Computed values

crystal, space group, theory, remark, "E_mix (ref. Ba3Zr2PbO9 and Sr3Zr2PbO9, both P-3m1) [meV atom⁻¹]"
Ba2SrZr2PbO9, P-3m1, MACE-MPA-0 (machine-learned potential), doubtful: the cell and its end members may not have kept one structure, -1.054
BaSr2Zr2PbO9, P3m1, HSE06 hybrid DFT, doubtful: the cell and its end members may not have kept one structure, 0.371